Calculated properties

formula  symmetry  method  density of states within about 0.4 eV of the Fermi level [states/eV per atom]
BaMg2PbSb  Pmm2  r²SCAN+rVV10  0.183